Simulation summary

cubic Al$_{3}$Sc [Pm-3m, no. 221], freestanding (111) thin film (t = 4.01 nm), 17 atomic layers by PBEsol on rescaled r2SCAN geometries => N(E$_{F}$) 0.350 states/(eV atom)
dehydrated a-SiO$_{2}$ (1.4 free OH nm⁻², strained and exposed Si), reaction HfCp(NMe2)3 → Hf(C5H5)(NMe2)2* + NMe2* (opening one of the surface's Si-O bonds; HfCp(NMe2)3 = (cyclopentadienyl)tris(dimethylamido)hafnium), 1.45 nm² cell by r2SCAN+rVV10 (remark: this method missed its lab check on barriers; a lower path may exist; an unconfirmed saddle; one patch of a glass that a learned potential made; the adsorbed molecule has a nearly broken bond; the slab has a lower form) => activation energy from the adsorbed state 1.28 eV